First-principles data

barium bismuth oxide (Ba5Bi2O2) (space group C2/m)
functional: MACE-MPA-0+D3(BJ) (machine-learned potential)
remark: without LO-TO splitting
maximum zone-center phonon frequency (no LO-TO splitting): 298 1/cm

arsenopyrite-type IrN2
functional: DFT-HSE06
calculated E_g (direct): 1.715 eV

intermetallic VPdAu (space group I4mm), (110) slab, 9.7 Å thick film
functional: DFT-HSE06
remark: doubtful: it includes the strain energy of another functional's geometry
E_surf: 1.57 J/m^2

VTeI (space group P21/m)
functional: HSE06+D3
highest spin moment of any atom: 2.233 μB

intermetallic Zr2TaRh (space group P4/mmm), neutral Rh-on-Zr antisite (Rh(Zr)), 32 atoms per supercell
functional: DFT-r2SCAN
average displacement of first-nearest-neighbor atoms away from the defect site: -0.019 angstrom
maximum change in position of a host atom: 0.281 angstrom

intermetallic Fe8Al3 (space group R-3m)
functional: PBEsol+DMFT
largest persistent d-electron local moment in the paramagnet: 2.195 μB
highest instantaneous on-site magnetic moment of the d electrons: 2.529 μB

4Hb-TaS2 (space group P63/mmc), substitutional Rh on the Ta site (Rh(Ta)) (site 1 of 2), site fraction 1/12
functional: rMS-RPBEl
average DOS within approximately ±0.4 eV of the Fermi level: 0.476 states/eV per atom

titanium rhodium arsenide (TiRhAs) (space group P31m), neutral As monovacancy (V(As)) (next to 6 Rh and 3 Ti), 27 atoms per supercell, pure elements as reference
functional: PET-OMAD-S (machine-learned potential)
formation energy: 1.57 eV

inverse perovskite SnSr3O
functional: DFT-HSE06
calculated maximum gap around the Fermi energy: 0.218 eV
calculated E_LUMO − E_HOMO: 0.218 eV

Ga5Al3As8 (space group P-4m2), Si substituting for As (next to 1 Al and 3 Ga), 1 in 32
functional: r2SCAN+rVV10
remark: doubtful: it includes the strain energy of another functional's geometry
energy of substitution: 1.85 eV

ThPbI2Br4 (space group Cc)
functional: revM06
calculated electronic band gap: 5.28 eV

intermetallic TiTaW4 (space group Cmmm), (100) slab, 8.9 Å thick film
functional: r2SCAN+SOC
remark: doubtful: it includes the strain energy of another functional's geometry
E_surf: 3.08 J/m^2

intermetallic MgY2Cu2 (space group P4/mbm), (100) slab, 7.6 Å thick film
functional: DFT-r2SCAN
E_surf: 1.32 J/m^2

ScRhCu2 (space group P4/mmm), neutral Rh-on-Cu antisite, 32-atom cell, from the pure elements
functional: r2SCAN+SOC
remark: doubtful: it includes the strain energy of another functional's geometry
formation energy: -1.07 eV

cadmium chromium tin oxide (CdCr2SnO6) (space group R3), substitutional Ga on the Cd site (Ga(Cd)), site fraction 1/4
functional: DFT-HSE06
remark: doubtful: the moment doesn't fit the electron count, so bands are partly filled on this k-mesh
calculated maximum gap around the Fermi energy: 3.240 eV
calculated E_LUMO − E_HOMO: 0.000 eV
cell spin magnetic moment: 24.75 μB
highest spin moment of any atom: 3.024 μB

MoWS2Te2 (space group Pm), 2D slab, 3 layers thick
functional: DFT-HSE06
remark: doubtful
electron affinity: 4.94 eV